Simulation summary

r²SCAN gives diffusion of the N self-interstitial along the Σ5 (001) twist grain boundary in rock-salt TiN (remark: not checked against measurements) a segregation energy from the same defect in bulk TiN (negative if bound) of -5.72 eV.